At the scalar-relativistic r²SCAN level, a pair of neutral Co and Mo atoms in vacuum (lowest-energy electronic solution found, classical scattering integral over the repulsive part of the pair potential, Co impact on Mo at rest, energy as E_lab) (remark: not checked against measurements) shows a nuclear stopping cross section (at 161 eV) of 273 eV Å², a nuclear stopping cross section (at 484 eV) of 535 eV Å², a nuclear stopping cross section (at 1614 eV) of 1030 eV Å² and a nuclear stopping cross section (at 4843 eV) of 1660 eV Å².
At the LAK on r²SCAN geometries level, an O atom (bonded to 5 Zn; to 4 Zn without the defect; 3.75 Å from the defect) at interstitial H (charge -1; as a hydroxyl; nearest metals Zn at 2.2 Å, Zn at 2.4 Å, Zn at 2.4 Å, Zn at 2.4 Å and Zn at 2.4 Å) in amorphous ternary oxide containing indium and zinc in a mole ratio of 1 to 3 (remark: such values missed their lab check; a learned potential made the glass; it may ionize in a larger cell; metals trap two of the electrons, and in HSE06 such forms are almost never as stable as charge +1) shows a quadrupole coupling C_Q of ¹⁷O of 2.45 MHz.
According to RPBE on rescaled r²SCAN geometries, a freestanding 0.93-nm-thick (111)-oriented thin film of NiSi2 [Fm-3m, no. 225] ([10-1] transport at 300 K, 9 atomic layers, two Si-terminated surfaces with an as-cut outer Si–Ni interlayer distance of 0.78 Å) (remark: not checked against measurements) has a ballistic conductance per width of 7.33 G₀/nm, a ballistic conductance per cross-sectional area of 0.599 ×10¹⁵ S/m², a ratio to the bulk's ballistic conductance per area of 1.01 and a ratio to the bulk's conductivity (at the same constant relaxation time) of 0.907.
At the r²SCAN+rVV10 level, Ru(EtCp)2 adsorbed on β-Si3N4(0001) with 6.0 F and 6.0 NH per nm² (adsorbed without dissociation, 0.67/nm²) shows a net Bader charge on the adsorbate of 0.04 e and a vacuum level shift on adsorption of -0.07 eV.
According to r²SCAN-D4//PBE0-D3(BJ), the gas-phase reaction AlH2(CH3) → AlH2 + CH3 (remark: not checked against measurements) has a reaction enthalpy at 298 K of 318.8 kJ/mol.
According to transition-state theory on r²SCAN+rVV10, trimethylaluminium adsorbed on pristine Co(0001) (simulation cell cross-section 0.84 nm²) (remark: a lower, reacted state exists; the adsorbed molecule has a nearly broken bond) has a Arrhenius activation energy of molecular desorption (250 °C) of 1.51 eV, a log10 of the prefactor of molecular desorption in s⁻¹ (250 °C) of 17.9, a log10 of the rate constant of molecular desorption in s⁻¹ (150 °C) of -0.1, a log10 of the rate constant of molecular desorption in s⁻¹ (250 °C) of 3.3, a log10 of the rate constant of molecular desorption in s⁻¹ (350 °C) of 5.6 and a log10 of the rate constant of molecular desorption in s⁻¹ (450 °C) of 7.3.
At the r²SCAN+rVV10 level, one nickel atom on a suspended hexagonal BN single layer with a four-atom nanopore centred on a missing N site, its three neighbours also missing (adatom at its binding site) (remark: this method missed its lab check) shows a distance from the sheet's mid-plane of 0.02 Å.
According to B2GP-PLYP-D3(BJ)//ωB97X-D3(BJ), the gas-phase dissociative ionization e⁻ + GaMe2(SiMe3) → GaMe(SiMe3) + CH3⁺ + 2 e⁻ (remark: not checked against measurements) has a thermochemical threshold energy at 0 K of 12.83 eV.
At the r²SCAN on r²SCAN+rVV10 geometries level, an Al atom (bonded to 3 C, and to O of the surface) of intact adsorbed AlEt3 on amorphous HfO2 bearing 6.7 OH groups per square nanometer (coverage 0.84 × 10¹⁴ cm⁻²) (remark: one small patch, and a learned potential made the glass) shows a Bader charge of Al (ground state) of 2.31 e, a Bader charge of Al (with the core hole, counting its charge) of 2.39 e and an adsorbate's gain of Bader electrons with the core hole (which overstates the charge transfer) of 0.16.
At the r2SCAN meta-GGA level, the 11 non-hydroxyl O atoms (those within 4 Å of the defect) at interstitial H (charge -1; as a hydroxyl; nearest metals Zn at 2.3 Å, Zn at 2.4 Å, Ga at 2.7 Å, Zn at 2.7 Å and Ga at 2.7 Å) in amorphous In-Ga-Zn oxide (In:Ga:Zn = 2:2:1) (remark: not checked against measurements; a learned potential made the glass; the structure isn't a minimum in HSE06; metals trap two of the electrons, and in HSE06 such forms are almost never as stable as charge +1; without the cell's charged background, about 0.2 eV higher per unit of positive charge) shows a mean initial-state O 1s binding-energy shift (relative to the same atoms without the defect) of -0.01 eV.
According to rev-vdW-DF2, SiH2(NEt2)2 adsorbed on Ru(0001), with a quarter layer of O in hcp hollows (2×2) (adsorbed without dissociation, 0.57/nm²) (remark: partly dissociated, with a bond stretched by over 18%; at best metastable, as a reacted form is lower in r2SCAN+rVV10; a bond of the surface opens) has a shortest bond from adsorbate Si to surface Ru of 2.32 Å.
According to B3LYP-D4/C-PCM with no outer waters, the aqueous [Fe(H2P2O7)(H2O)4]⁺ ion (octahedral, sextet, ligand bound by 2 phosphoryl O, protonated at phosphoryl O ×2; ligand, in any protonation state: pyrophosphate) has a shortest bond length from Fe to the ligand's phosphoryl O of 1.956 Å, a longest bond length from Fe to the ligand's phosphoryl O of 1.962 Å, a shortest bond length from Fe to water of 2.071 Å and a longest bond length from Fe to water of 2.092 Å.